| Formula | Symmetry | System | Functional | Remark | ∠C–H–Hf [deg] |
|---|---|---|---|---|---|
| monoclinic ordered Hf₀.₅Zr₀.₅O₂ | Pc, No. 7 | Hᵢ–C_{O}, polar orthorhombic phase, Hf and Zr in alternate (001) planes, charge +1, at a 3-fold site of O, C1 symmetry, atom: the defect's H, with 1 C and 1 Hf as neighbours | r2SCAN meta-GGA | the structure may be metastable in r2SCAN | 143 |